DFT results

RPBE//rev-vdW-DF2 gives dissociation of adsorbed CH3OH into adsorbed CH3 and OH on Ru(0001) with 1.9 cyclopentadienyl (Cp) per nm² already adsorbed (cell cross-section 1.59 nm^2) (remark: the clean surface's cell may differ in width) a ΔE_TS relative to the clean surface (gas-phase reference for both) of 0.22 eV.

rev-vdW-DF2 predicts that Si2Cl6* dissociation to 2 SiCl3* on the Si termination of NbSi2(10-12), precovered with 3.9 Si per nm² (cell cross-section 1.53 nm^2) (remark: this method missed its lab check on clean surfaces' barriers; the search may have missed a lower arrangement of the layer; the clean surface's value is doubtful; DFT didn't follow the whole path; it binds differently on the clean surface) has a ΔE_TS relative to the clean surface (gas-phase reference for both) of 0.00 eV.

r2SCAN+rVV10//rev-vdW-DF2 gives the reaction SiH2Cl2* → SiH2Cl* + Cl* on Si-terminated CoSi2(111) precovered with 1.8 PF3 per nm² (1.12 nm² cell) (remark: the same calculation in rev-vdW-DF2 missed its lab check on clean surfaces' barriers; it binds differently on the clean surface) a ΔE_TS relative to the clean surface (gas-phase reference for both) of -0.17 eV.

rev-vdW-DF2 gives the reaction WOCl4* → WCl4* + O* on Si-terminated tetragonal WSi2(112) precovered with 6.4 Cl per nm² (1.24 nm² cell) (remark: this method missed its lab check on clean surfaces' barriers; the layer has a lower arrangement that the search missed; the saddle has no imaginary mode on a rigid slab; the surface itself rearranges; the layer rearranges into a higher form than its reference, and a lower one may exist; may include a further rebuilding of the surface; the clean surface was searched harder than the layer; DFT didn't follow the whole path; the saddle is mainly another motion than the bond's breaking; it binds differently on the clean surface) a ΔE_TS relative to the clean surface (gas-phase reference for both) of 2.22 eV.